Calculated properties

transition-state theory on RPBE//r2SCAN+rVV10 gives the reaction O-H* + SiH3(NSi2H6) → O-SiH2(NSi2H6)* + H2 (first ligand exchange) on low-cristobalite SiO2(101) carrying 4.9 single (Q³) SiOH groups per 100 Å² (cell area 1.63 nm²) (remark: r2SCAN+rVV10 missed its lab check on barriers) a log10(r/s⁻¹) per free site from the gas at 1 Torr and 100 °C of -25.6, a log10(r/s⁻¹) per free site from the gas at 1 Torr and 200 °C of -20.3, a log10(r/s⁻¹) per free site from the gas at 1 Torr and 300 °C of -16.8 and a log10(r/s⁻¹) per free site from the gas at 1 Torr and 400 °C of -14.3.
transition-state theory on RPBE//r2SCAN+rVV10 predicts that the etch step (*Si)SiH3 + H2O(g) → *SiH + SiH3(OH)(g) (H2O breaking the last Si-Si back bond) on Si(111) with one H on each top Si atom (1.15 nm² supercell) (remark: r2SCAN+rVV10 missed its lab check on barriers) has a log10(rate/s⁻¹) per free site, from the gas at 1 Torr and 25 °C of -24.6, a log10(rate/s⁻¹) per free site, from the gas at 1 Torr and 250 °C of -13.1 and a log10(rate/s⁻¹) per free site, from the gas at 1 Torr and 600 °C of -6.8.
transition-state theory on r2SCAN+rVV10 predicts that the etch step (*Ge)2(*GeH)SiF + HF(g) → (*Ge)(*GeH)SiF2 + *GeH (HF breaking the Si-Ge back bond) on (2×1) Si0.5Ge0.5(100) with one hydrogen atom chemisorbed on each atom of the surface dimers (Si site, starting coordination 1 F (1.61 Å) + 3 Ge (2.38, 2.39, 2.45 Å), rupture of the 2.39 Å bond, lateral cell area 1.22 nm²) (remark: this method missed its lab check on barriers; one random arrangement of the alloy) has a log10(r/s⁻¹) for barrier crossing per vacant site from the gas at 1 Torr and 25 °C of -14.5, a log10(r/s⁻¹) for barrier crossing per vacant site from the gas at 1 Torr and 250 °C of -7.0, a log10(r/s⁻¹) for barrier crossing per vacant site from the gas at 1 Torr and 600 °C of -2.9, a log10 of the rate constant in s⁻¹ for reaction from the adsorbed state at 25 °C of -10.9, a log10 of the rate constant in s⁻¹ for reaction from the adsorbed state at 250 °C of -1.0 and a log10 of the rate constant in s⁻¹ for reaction from the adsorbed state at 600 °C of 4.2.
transition-state theory on ωB97M-V//r2SCAN+rVV10 gives the reaction Ge-H* + InMe3 → Ge-InMe2* + CH4 (ligand exchange on a hydrogen-ended surface) on Ge(100)-(2×1)-H with singly H-terminated dimer atoms (1.28 nm² supercell) (remark: not checked against measurements) a log10(rate/s⁻¹) per free site from the gas at 1 Torr, 100 °C of -8.3, a log10(rate/s⁻¹) per free site from the gas at 1 Torr, 200 °C of -6.5, a log10(rate/s⁻¹) per free site from the gas at 1 Torr, 300 °C of -5.3, a log10(rate/s⁻¹) per free site from the gas at 1 Torr, 400 °C of -4.4, a log10 of the rate constant in s⁻¹ from the adsorbed state at 100 °C of -3.2 and a log10 of the rate constant in s⁻¹ from the adsorbed state at 200 °C of 0.2.
transition-state theory on rev-vdW-DF2//r2SCAN+rVV10 predicts that the etch step (*N)2GeF2 + H2O(g) → (*N)GeF2(OH) + *NH (H2O breaking the Ge-N back bond; once the site has reacted with 1 HF; Ge in place of the reacting Si atom; the site also has a dative bond to *NH2) on β-Si3N4(0001) with NH2 and NH coverages of 6.0 and 6.0 nm⁻² (cell area 1.50 nm²) (remark: r2SCAN+rVV10 missed its lab check on barriers; a higher saddle may lie on the way) has a log10(r/s⁻¹) for barrier crossing per vacant site from the gas at 1 Torr and 25 °C of -7.8, a log10(r/s⁻¹) for barrier crossing per vacant site from the gas at 1 Torr and 250 °C of -3.8, a log10(r/s⁻¹) for barrier crossing per vacant site from the gas at 1 Torr and 600 °C of -1.6, a log10 of the rate constant in s⁻¹ for reaction from the adsorbed state at 25 °C of -5.9, a log10 of the rate constant in s⁻¹ for reaction from the adsorbed state at 250 °C of 1.9 and a log10 of the rate constant in s⁻¹ for reaction from the adsorbed state at 600 °C of 6.0.
transition-state theory on HSE06-D3(BJ)//r2SCAN+rVV10 gives the reaction SiH2(g) + CH3* → CH2(SiH3)* (insertion in a surface bond) at a surface Si atom at a step's edge on otherwise hydrogen-covered (000-1) face of 4H-SiC with bilayer steps (with an H-terminated Si neighbour, 2.62 nm² supercell) (remark: not checked against measurements; a structure isn't fully relaxed) a log10(rate/s⁻¹) per free site from the gas at 1 Torr, 1100 °C of 0.9, a log10(rate/s⁻¹) per free site from the gas at 1 Torr, 1350 °C of 1.3 and a log10(rate/s⁻¹) per free site from the gas at 1 Torr, 1600 °C of 1.5.